First-principles data

surface reaction Hf(HI)(NH)I₂_ads → Hf(NH)I₂_ads + HI_ads at the Hf/N-terminated (100) surface of HfN by RPBE//rev-vdW-DF2 (remark: freeing the products takes more than this barrier; a reactant or product has no intact minimum) => activation barrier from the adsorbed reactant 0.22 eV